Simulation summary

## clean NiAl(110), Cr atom (in C5CrO5; bonded to 5 C and O) of reacted Cr(CO)6 (split into C5CrO5 (on Al and Ni) and CO (on Ni)), θ = 1.08 nm⁻²
RPBE ΔSCF on r2SCAN+rVV10 geometries results
remark: its lab check passed, but had no case like this; its calibration, in a metal, may not carry over; other products may be lower; less sure for a transition metal in a compound
Cr 2p3/2 binding energy (referenced to the Fermi level, calibrated to one measured line): 574.22 eV